Computed values

transition-state theory on r2SCAN+rVV10 run on OH-terminated amorphous HfO2 (6.7 OH nm⁻²), reaction [C6H6N]* + HfCpCl3 → Cl* + [C6H6N]Hf(C5H5)Cl2 (HfCpCl3 = trichloro(cyclopentadienyl)hafnium) at a full inhibitor layer of aniline (bound by aniline + OH* → C6H6N* + H2O; 4.2 per nm²), less one molecule per cell,, surface cell area 1.19 nm², p = 10 Pa (remark: not checked against measurements; from a constrained structure, not a true saddle; one patch of a glass that a learned potential made; with estimated vibrations) finished: log10 of the site-normalised net rate (s⁻¹) at 150 °C, parallel reactions not considered = -3.5, log10 of the site-normalised net rate (s⁻¹) at 250 °C, parallel reactions not considered = -3.2, log10 of the site-normalised net rate (s⁻¹) at 350 °C, parallel reactions not considered = -3.0